When a (100)-oriented CdTiO3 surface in Pna21, orthorhombic is calculated with r2SCAN meta-GGA, the surface energy is 1.0 J/m².
When a (10-11)-oriented Ti3AlC2 surface in P63/mmc, hexagonal is calculated with r2SCAN+rVV10, the surface energy is 2.6 J/m².
When a (10-11)-oriented PrCrTeO6 surface in P-31c, trigonal is calculated with r2SCAN+U (remark: may be polar), the surface energy is 1.4 J/m².
We ran r2SCAN+rVV10 on a (21-30)-oriented Ta2Be3Zn surface in P63/mmc, hexagonal and found that its surface energy is 3.0 J/m².
We ran r2SCAN+rVV10 on the (010) surface of Bi2NiMnO6 in P21/c and found that its surface energy is 1.2 J/m².
We ran r2SCAN meta-GGA on a (21-30)-oriented ErFe4B surface in P6/mmm, hexagonal and found that its surface energy is 2.4 J/m².
When a (201)-oriented ScTi3N4 surface in Cmmm, orthorhombic is calculated with r2SCAN meta-GGA, the surface energy is 1.5 J/m².
We ran r2SCAN meta-GGA on a (211)-oriented Ag2HgO2 surface in P43212, tetragonal and found that its surface energy is 0.7 J/m².